HSE06 gives Rh10ZnCd in I4/mmm a calculated electronic band gap of 0.00 eV.
vdW-DF-cx gives YScAlN3 in P3m1 (remark: doubtful: the gap is so narrow that the bands may be inverted) a reciprocal of the direction-averaged inverse hole effective mass of 0.426 mₑ.
DSH predicts that full-Heusler TiFe2Ge in Fm-3m has a calculated electronic band gap of 1.92 eV.
LDA gives In2SnI4 in C2/m a calculated electronic band gap of 1.29 eV.
MACE-MPA-0 (machine-learned potential) predicts that B1 Co1 N1 Y1 in No. 129 (remark: without LO-TO splitting) has a highest optical phonon frequency at Γ of 844 1/cm.
BEEF-vdW predicts that CdPbTeO6 in P312 has an enthalpy of formation of -1.00 eV atom⁻¹.
r2SCAN gives Ag1 Cu2 Fr1 Se2 in No. 12 ((010) plane strained biaxially by +1%) a volume of 32.6 Å^3/atom.
HSE06 predicts that wurtzite silicon carbide ((11-20) plane strained biaxially by -1.5%) has a calculated electronic band gap of 3.13 eV. In the lab, unstrained SiC (2H, P63mc) shows a band gap of 3.3 eV.
r2SCAN+SOC gives lanthanum indate in No. 194 a calculated electronic band gap of 2.72 eV.
r2SCAN+D4 gives Cu2AlGaSe2Te2 in C2 a reciprocal of the direction-averaged inverse hole effective mass of 0.269 mₑ, a frequency of the highest optical mode at Γ in the computed cell of 335.4 1/cm and a ΔH_mix relative to CuAlSeTe (I212121) and CuGaSeTe (I212121) of 0.819 meV per atom.
PBEsol predicts that Ba2PtO4 in Cmmm (remark: without LO-TO splitting) has a highest optical phonon frequency at Γ of 519 1/cm.
PBEsol gives Ba2 Zn1 in No. 140 a ρ(300 K) of 85.6 μΩ cm.